the aqueous cleavage of the Si-N bond of Si(NH2)2(OH)-NHSiH3 (a cluster model of silicon nitride) by water, 6 further explicit waters, in pure water, associative path
functional: ωB97M-V/C-PCM//B3LYP-D4
remark: this method missed its lab check
Gibbs free energy of the fifth intermediate (adduct) relative to the separated reactants at 25 °C: 26.9 kJ/mol
free energy of the product complex with respect to the isolated reactants at 25 °C: -26.6 kJ/mol